* Co$_2$La$_3$ (space group R$\bar{3}$, #148): PET-OMat-S (machine-learned potential) E$_{form}$ -0.08 eV/atom
* Sr3CaSe4 (space group Cmmm): r²SCAN (remark: doubtful: it includes the strain energy of another functional's geometry) E$_{form}$ -2.35 eV/atom
* chalcopyrite ZnGeAs2 (space group I-42d): PBE E$_{form}$ -0.16 eV/atom; vs experiment: formation enthalpy = -0.19 eV/atom
* Be$_7$HgTe$_8$ (space group Pm, #6): SevenNet-0 (machine-learned potential) E$_{form}$ -0.35 eV/atom
* Se$_4$SnW (space group P3m1, #156): r²SCAN (remark: doubtful: it includes the strain energy of another functional's geometry) E$_{form}$ -0.28 eV/atom
* inverse perovskite AlNTi$_3$: LAK E$_{form}$ -0.97 eV/atom
* Ga2AlBN4 (space group Pm): PBEsol E$_{form}$ -0.83 eV/atom
* AgBiO$_2$ (space group P4mm, #99): r²SCAN (remark: doubtful: it includes the strain energy of another functional's geometry) E$_{form}$ -0.67 eV/atom
* Pd2Ni2SiGe3 (space group Pm): r²SCAN (remark: doubtful: it includes the strain energy of another functional's geometry) E$_{form}$ -0.33 eV/atom
* SiTa$_2$Ti$_3$ (space group P6$_3$/mmc, #194): PBEsol E$_{form}$ -0.18 eV/atom
* YSc2GaN4 (space group P2/m): PBEsol E$_{form}$ -1.45 eV/atom
* W3Ag (space group P2/m): r²SCAN (remark: doubtful: it includes the strain energy of another functional's geometry) E$_{form}$ 0.56 eV/atom
* Sc4Al3N7 (space group R-3m), R-3m order with 14% unlike pairs: r²SCAN E$_{form}$ -1.81 eV/atom
* Mo$_2$Si$_4$TaZr (space group Pmm2, #25): r²SCAN E$_{form}$ -0.20 eV/atom
* Co$_2$FeMn (space group P4/mmm, #123): PET-OMat-S (machine-learned potential) E$_{form}$ -0.06 eV/atom
* Al$_2$Cd$_3$Pt$_3$ (space group Pmm2, #25): PET-OMAD-S (machine-learned potential) E$_{form}$ -0.33 eV/atom
* Co$_3$Cu$_3$HgNi (space group P$\bar{6}$m2, #187): PET-OMat-S (machine-learned potential) E$_{form}$ 0.26 eV/atom
* In$_3$La (space group Pm$\bar{3}$m, #221): LDA (remark: doubtful: it includes the strain energy of another functional's geometry) E$_{form}$ -0.54 eV/atom; vs experiment: formation enthalpy = -209 kJ/mol (AuCu3 type, 298 K, calorimetry)
* A15 SbV$_3$ (space group Pm$\bar{3}$n, #223): PET-OMAD-S (machine-learned potential) E$_{form}$ -0.26 eV/atom
* IrNiRuSi$_6$ (space group Imm2, #44): MACE-MPA-0 (machine-learned potential) E$_{form}$ -0.40 eV/atom
* Ba$_2$O$_9$SrZr$_3$ (space group Cmmm, #65): PBE (remark: doubtful: it includes the strain energy of another functional's geometry) E$_{form}$ -3.26 eV/atom
* β-quartz germanium dioxide: RPBE (remark: doubtful: it includes the strain energy of another functional's geometry) E$_{form}$ -1.44 eV/atom; vs experiment: GeO2 (phase not stated): formation enthalpy = -580 kJ/mol (298 K)
* Ga$_2$NP (space group P3m1, #156): PBE+D3(BJ) E$_{form}$ -0.02 eV/atom
* Al$_3$As$_3$Ga$_2$N$_2$ (space group Cm, #8): MACE-MPA-0+D3(BJ) (machine-learned potential) (remark: doubtful: it relaxed to a cell whose proportions differ from the given one's by over 8%) E$_{form}$ -0.50 eV/atom